| crystal | symmetry | system | measured | functional | remark | calculated bandgap energy [eV] |
|---|---|---|---|---|---|---|
| TiCu2 | P63/mmc | (10-10) surface, 4.2 Å film | - | HSE12 | - | 0.00 |
| TaTi4Nb4 | Fmm2 | - | - | MS-B86bl | - | 0.00 |
| Fe3CoPtNi | Amm2 | - | - | GAM | - | 0.00 |
| PdCu8 | I4/mmm | (100) slab, 3.8 Å thick film | - | r2SCAN | - | 0.00 |
| TaMo6 | R-3 | (11-20) slab, 11.8 Å thick film | - | r²SCAN+SOC | - | 0.00 |
| InGa2Bi3 | P2/m | - | - | HSE06 | - | 0.00 |
| RuSn | Pm-3m | - | - | HSE06 | - | 0.00 |
| WPt4 | I4/m | (110) surface, 8.8 Å film | - | HSE06 | - | 0.00 |
| BiSF | P3m1 | 2D sheet, 1-layer | - | r²SCAN+rVV10 | - | 2.31 |
| ordered MoS1.4Se0.2Te0.4 | Cm | - | - | HSE06+D3(BJ) | - | 1.29 |
| fluorite-type nickel disilicide | - | (311) slab, 14.6 Å thick film | - | optPBE-vdW | - | 0.00 |
| Ti2Ni3Si4 | Cmce | - | - | HSE06 | - | 0.00 |
| Pd3AgTe | P2_1/m | - | - | HSE06 | - | 0.00 |
| BaSrCu3O5 | Amm2 | - | - | r²SCAN-L | - | 0.00 |
| VRh3 | P6_3/mmc | (0001) slab, 6.4 Å thick film | - | HSE06 | - | 0.00 |
| ordered Hf0.5Zr0.375Ti0.125 | Pmn2_1 | - | - | r²SCAN+SOC | - | 0.00 |
| CsVSe3 | C222_1 | (110) slab, 6.5 Å thick film | - | PBEsol | - | 0.00 |
| ordered Mg2In2.5Ga0.5 | - | (001) thin film, ~14 Å thick, indexed on the ordered crystal's axes, outermost In replaced by Pb | - | HSE06 | - | 0.00 |
| Rb2OsF6 | Fm-3m | (110) slab, 12.2 Å thick film | - | HSE12 | doubtful | 2.48 |
| CdSnSCl2 | Cmcm | 2D sheet, 2 ML | bulk CdSnSCl2 (orthorhombic): band gap 2.87 eV | HSE12s | - | 3.49 |
| CeRuSn | C2/m | (001) slab, 4.8 Å thick film | - | HSE06 | - | 0.00 |
| Zr2TiSi2 | P4/mbm | (100) slab, 10.2 Å thick film | - | LDA | - | 0.00 |
| In2AlAs3 | C222_1 | - | - | HSE06 | - | 1.21 |
| TiNi4Cu3 | I4/mmm | - | - | HSE06 | - | 0.00 |